DFT results

DFT-HSE06 predicts that CuCaAlSe3 (Cm) has a V/N of 25.8 Å^3/atom. DFT-HSE06 predicts that B20 CoSi (P213) has a calculated electronic band gap of 0.00 eV. DFT-r2SCAN gives ScSiNO₂ (Imma) a directional harmonic mean hole mass ⟨1/mh*⟩⁻¹ of 0.592 mₑ. HSE06+D3(BJ) predicts that C₁₂H₄Br₄O₂ (P2₁/c) (at 6 GPa) has a calculated electronic band gap of 1.30 eV. DFT-PBEsol predicts that CrBiTe₂ (R-3m) has a V/N of 28.2 Å^3/atom. HSE06+D3(BJ) gives C₃H₆Cl₆Si₃ (P-1) a lowest optical phonon frequency at Γ (imaginary shown as negative) of 35.93 cm-1. PET-MAD-S 1.6 (machine-learned potential) gives LaPdAs (P-6m2) a lowest optical phonon frequency at Γ (imaginary shown as negative) of 66.93 cm-1. DFT-r2SCAN gives TiVGe2Si2 (F222) a theoretical density of 5.875 g/cm³, an average nearest-neighbor distance of 2.539 Å, a lattice constant a of 4.781 Å, a lattice parameter b of 8.295 Å, a c-axis length of 8.559 Å and an average V-site bond length (10 nearest neighbors) of 2.680 Å.